Crystal & System & Method & Remark & Transition level above valence band of β-Ga2O3 (0/-1) [eV] \\
\hline
interstitial hydrogen near the interface of amorphous SiO₂ on (2̄01) β-Ga₂O₃ & 1.6 Å inside a-SiO₂ from interface 2, coordinated by 1 O (q = +1) or 1 Ga (q = -1) & HISS & one site in one model; a metastable level in HSE06; the H stays a proton, with its electrons on the stack's own atoms; the same calculation in HSE06 missed its lab check & 2.55 \\